Q: What does N12 give for Ag₆BiPSe₈ (No. 216)?
A: The density of states within about 0.4 eV of the Fermi level is 0.492 states/eV per atom and the energy of mixing from Ag3BiSe4 and Ag3PSe4 in the P-43m structure is 25.16 meV/atom.

Task: estimate the r2SCAN+SOC result for a Cr substitutional on Mo (Cr_Mo) (next to 2 Mo, 4 Nb and 2 Ti) in TiNb₂Mo₅ (No. 139) (10% Cr doping) (remark: doubtful: the k-mesh, or the interpolation on it, may be too coarse).
Answer: density of states within about 0.4 eV of the Fermi level 0.810 states/eV per atom

Task: estimate the HISS result for a neutral Al-on-Cu antisite (Al_Cu) (11-fold site) in TiCu₃Al₂ (No. 194) (48 atoms/cell).
Answer: density of states within about 0.4 eV of the Fermi level 0.338 states/eV per atom

Task: estimate the WC result for In₂AlF₆ (No. 12).
Answer: density of states within about 0.4 eV of the Fermi level 0.058 states/eV per atom

Q: What does DFT-PBEsol give for a neutral Ge-on-V antisite in Ti2VGe2 (P4/mbm) (30-atom cell)?
A: The density of states within about 0.4 eV of the Fermi level is 0.611 states/eV per atom.

Q: What does DFT-PBEsol give for a neutral Cu-on-Co antisite (4-fold site) in Y2CuCo3Ge4 (P-4m2) (30-atom cell)?
A: The density of states within about 0.4 eV of the Fermi level is 0.670 states/eV per atom, the spin polarisation near the Fermi level is -5.56 %, the net spin moment of the cell is 1.139 μB and the largest spin moment on one atom is 0.578 μB.

Task: estimate the r2SCAN+D3(BJ)-ATM result for a Zr substitutional on Ca (Zr_Ca) in BaSrCa₂Pt (No. 10) (substituted fraction x = 1/12).
Answer: density of states within about 0.4 eV of the Fermi level 0.828 states/eV per atom

Q: What does r2SCAN+SOC give for a Sn substitutional on Ga (Sn_Ga) in a sheet of Ni₃GaTe₂ (25% Sn doping)?
A: The density of states within about 0.4 eV of the Fermi level is 0.597 states/eV per atom.

Task: estimate the r2SCAN+SOC result for a Sn substitutional on Mg (Sn_Mg) in Mg₂WRh₃ (No. 123) (substituted fraction x = 1/8).
Answer: density of states within about 0.4 eV of the Fermi level 0.531 states/eV per atom

Task: estimate the GAM result for NiAuIn4 (P4/mmm).
Answer: density of states within about 0.4 eV of the Fermi level 0.393 states/eV per atom

Task: estimate the DFT-PBEsol result for a neutral Ge vacancy (next to 1 Ge, 1 Si and 2 Sn) in Sn3Ge3Si4 (Cm) (30-atom cell).
Answer: density of states within about 0.4 eV of the Fermi level 0.233 states/eV per atom

Task: estimate the DFT-PBEsol result for a neutral Ge vacancy in Nb6PtGe (Pm-3) (32-atom cell).
Answer: density of states within about 0.4 eV of the Fermi level 1.117 states/eV per atom